tantalum disulfide, 2D form, bilayer, 180° twist, S on top of S | DFT (LDA) | electronic DOS in a window of about ±0.2 eV centered on the Fermi energy: 0.736 states/eV per atom | interlayer binding energy of the bilayer: 0.123 J m⁻²